alpha-cristobalite-like CO2 (P41212), +1% strain applied along the [001] axis
functional: PET-OMAD-S+D3(BJ) (machine-learned potential)
energy difference ΔE with respect to the unstrained lattice: 0.451 meV atom⁻¹
applied uniaxial stress (σ > 0 for tension): 1.933 GPa